{"formula": "ZnSe (F-43m) with In on 1.56% of the Zn sites (3.4×10²⁰ cm⁻³)", "case": "periodic array of neutral dopants, at the undoped r2SCAN lattice, no spin-orbit coupling", "xc": "LAK on r2SCAN geometries", "remark": "not checked against measurements; its carriers are neither clearly free nor bound", "magnetic moment per dopant [μB]": 0.51, "magnetic moment on In [μB]": 0.14, "magnetic moment on In's neighbors [μB]": 0.18}
{"formula": "AlN:Te (P63mc, [Te] = 3.0×10²¹ cm⁻³, 6.25% of N sites)", "case": "neutral dopants arranged periodically, fixed undoped r2SCAN cell, without spin-orbit interaction", "xc": "HSE06 on r2SCAN geometries", "remark": "not checked against measurements; the structure may be peculiar to so small a cell", "magnetic moment per dopant [μB]": 1, "magnetic moment on Te [μB]": 0.00, "magnetic moment on Te's neighbors [μB]": 0.24}
{"formula": "P-4m2 InAlP2 with 3.4×10²⁰ C atoms/cm³ occupying 3.12% of the In positions", "case": "ordered (non-random) alloy, ordered array of neutral dopants, undoped-host r2SCAN cell, site point group Cs, SOC off", "xc": "TASK on r2SCAN geometries", "remark": "not checked against measurements; another form is close in energy, and other methods may prefer it", "magnetic moment per dopant [μB]": 1, "magnetic moment on C [μB]": 0.40, "magnetic moment on C's neighbors [μB]": 0.01}
{"formula": "2H-WS2:I (P63/mmc, [I] = 7.7×10²⁰ cm⁻³, 2.08% of S sites)", "case": "layered crystal in bulk form, neutral dopant superlattice, r2SCAN+rVV10 cell parameters of the undoped host, SOC excluded", "xc": "LAK on r2SCAN+rVV10 geometries", "remark": "not checked against measurements; its carriers are neither clearly free nor bound", "magnetic moment per dopant [μB]": 0.32, "magnetic moment on I [μB]": 0.02, "magnetic moment on I's neighbors [μB]": 0.22}
{"formula": "Ti-doped Zn2SnO4 (P4122) with 3.12% of the Zn sites substituted (7.7×10²⁰ cm⁻³)", "case": "charge-neutral periodic doping, site bonded to 6 oxygen atoms, cell fixed to the undoped r2SCAN lattice, no spin-orbit interaction", "xc": "r²SCAN", "remark": "not checked against measurements", "magnetic moment per dopant [μB]": 0.96, "magnetic moment on Ti [μB]": 0.84, "magnetic moment on Ti's neighbors [μB]": -0.03}
{"formula": "4H-SiC (space group P6₃mc) with 0.781% of the Si atoms replaced by In (3.8×10²⁰ cm⁻³)", "case": "neutral dopant in a periodic supercell, hexagonal site with 4 C neighbors, undoped r2SCAN lattice parameters, 3m site symmetry, without SOC", "xc": "r²SCAN", "remark": "not checked against measurements; another form is close in energy, and other methods may prefer it; its carriers are neither clearly free nor bound", "magnetic moment per dopant [μB]": 0.38, "magnetic moment on In [μB]": 0.02, "magnetic moment on In's neighbors [μB]": 0.10}
{"formula": "InAs:Pb (F-43m, [Pb] = 1.1×10²¹ cm⁻³, 6.25% of the In sublattice)", "case": "without spin-orbit coupling, r2SCAN+rVV10 cell size and shape kept as before doping, periodically spaced neutral dopants", "xc": "LAK on r2SCAN geometries", "remark": "not checked against measurements; its carriers are neither clearly free nor bound", "magnetic moment per dopant [μB]": 0.88, "magnetic moment on Pb [μB]": 0.11, "magnetic moment on Pb's neighbors [μB]": 0.35}
{"formula": "2H-MoSe2 (P63/mmc) with Cl on 2.08% of the Se sites (6.7×10²⁰ cm⁻³)", "case": "bulk layered crystal, periodic array of neutral dopants, at the undoped r2SCAN+rVV10 lattice, site symmetry 3m, no spin-orbit coupling", "xc": "r2SCAN on r2SCAN+rVV10 geometries", "remark": "not checked against measurements; another form is close in energy, and other methods may prefer it", "magnetic moment per dopant [μB]": 0.61, "magnetic moment on Cl [μB]": 0.02, "magnetic moment on Cl's neighbors [μB]": 0.50}